formula  space group  method  result
Zn4In15GaO4N16  P1, no. 1  r²SCAN+rVV10  density ρ 6.70 g cm⁻³; energy above the lowest-energy combination of other phases 40 meV per atom; E_coh per atom 3.88 eV/atom; DOS(E_F) 0.00 per eV per atom
Ba3Al4O9  P-31c  GGA-PBEsol  density ρ 4.05 g cm⁻³; energy above the lowest-energy combination of other phases 138 meV per atom
3R-MoSeS  -  vdW-DF-cx  density ρ 6.12 g cm⁻³; energy above the lowest-energy combination of other phases 6 meV per atom
Hf2Pt2InSb  I-42d, no. 122  r²SCAN  density ρ 12.81 g cm⁻³; energy above the lowest-energy combination of other phases -115 meV per atom; E_coh per atom 5.90 eV/atom